First-principles data

r2SCAN+rVV10 run on monoclinic CsK2OsBr8 (space group P2/m) finished: spin polarisation at Fermi level = 20 %
r²SCAN run on rhombohedral Ba6IrF (space group R-3) finished: spin polarisation at Fermi level = -27 %